DFT results

Formula  System  Method  Remark  Result
a-SiO₂ (4.1 OH/nm²)  reaction FC6H4NH2 → C6H5FN* + H* (by N-H scission, opening one of the surface's Si-O bonds), 1.45 nm² periodic slab model  rev-vdW-DF2//r2SCAN+rVV10  r2SCAN+rVV10 missed its lab check on barriers; one patch of a glass that a learned potential made; the slab has a lower form  activation barrier relative to the adsorbed state 1.81 eV; TS energy relative to separated reactants 0.74 eV
Langmuir–Hinshelwood step cyclo[C(CCH)CHCHCHCHCH](a) + O(a) → cyclo[C(CCH)CCHCHCHCH](a) + OH(a) over Mo(110)  -  optB88-vdW//rev-vdW-DF2  not checked against measurements  reaction energy E_rxn, non-interacting separate adsorbates 1.30 eV
amorphous Si₄₂C₁₀O₆₄ cell representing H-free SiOC with 9 at.% C  reaction Si-O + HCl → Si-Cl + H-O of one molecule with one Si-O bond, one 1.65 Å bond screened for a low transition-state energy, first shell of attacked Si: 3 O and 1 C, of leaving O: 2 Si at 92° from the bond, molecule at the site but not yet reacted  r2SCAN+rVV10  the glass is a bond-switching model  Bader charge on the attacked Si atom 3.13 e; Bader charge on the leaving O atom -1.59 e; Bader charge q of the Cl from the incoming molecule -0.43 e; net atomic charge of the transferred H from Bader analysis 0.40 e
the 180° domain wall on (21-30) in wurtzite BeO  an IDB* with a kink every 2½ cells, whose step moves those kinks, at -2% biaxial strain across the polar axis  DFT (PBEsol)  not checked against measurements  γDW 276.1 mJ/m²; energy barrier for domain-wall motion by one step, per unit area 211.4 mJ/m²; domain-to-domain polarization change, ΔP 260.5 μC/cm2